First-principles data

Q: What does PET-OMat-S (machine-learned potential) give for CuPt-ordered InGaSb2 (R3m) (-1% biaxial strain in the (11-20) plane)?
A: The ΔE vs. the undeformed cell is 1.596 meV per atom and the mean in-plane normal stress in the tension-positive convention is -0.791 GPa.

Q: What does r²SCAN give for Y3InN4 (#166) (-2.4% uniaxial strain along [0001], other dimensions held)?
A: The ΔE vs. the undeformed cell is 8.947 meV per atom and the uniaxial stress (+ tensile, − compressive) is -8.119 GPa.

Q: What does CHGNet 0.3.0 (machine-learned potential) give for an isolated sheet of Hf3ZrSe8 (+0.75% biaxial strain in its plane)?
A: The ΔE vs. the undeformed cell is 0.563 meV per atom and the mean in-plane stress (σxx + σyy)/2 (negative in compression) is 0.234 N/m.

Task: estimate the PET-OMAD-S (machine-learned potential) result for ZrTi6N7 (#12) (+1.6% biaxial strain in the (001) plane, other dimensions held).
Answer: ΔE vs. the undeformed cell 8.797 meV per atom and mean in-plane normal stress in the tension-positive convention 8.781 GPa